Ba₃CrU₂S₉ (P-3m1) | r²SCAN+rVV10 | DOS at EF with SOC 0.27 per eV per atom
Rb₂PtHgH₆ (P-3m1) | r2SCAN meta-GGA | r2SCAN gap without SOC 2.46 eV
Sr3Ga3Ge2SbO14 (P321) | r2SCAN meta-GGA | Bader partial charge averaged over Sr sites 1.68 e | Bader partial charge averaged over Ga sites 1.97 e | Bader partial charge averaged over Ge sites 2.41 e | Bader partial charge averaged over Sb sites 3.08 e | Bader partial charge averaged over O sites -1.35 e
YAg₂Sn₂ (I4/mmm) | r2SCAN meta-GGA | lightness in the CIE L*a*b* color space 76 | a* 0.00 | b* 6 | CIELAB chroma 6